crystal; symmetry; functional; volume [Å³/atom]
LaCu2BiO2Se2; P4mm; SevenNet-l3i5 (machine-learned potential); 18.2